{"compound": "BN (boron nitride)", "space_group": "F4̄3m", "system": "under biaxial strain of +2% in the (111) plane, other dimensions fixed", "method": "non-SCC DFTB (tight binding)", "orientationally averaged effective hole mass (harmonic average) [m_0]": 0.634, "strain-induced change in total energy [meV per atom]": 10.81, "mean in-plane normal stress in the tension-positive convention [GPa]": 12.88}